- substitutional point defect Co_N in an unsupported h-BN monolayer: r2SCAN+rVV10 (remark: the conduction band edge is a weakly bound state; such values missed their lab check) transition level below conduction band (+1/0) 4.71 eV, transition level below conduction band (0/-1) 0.95 eV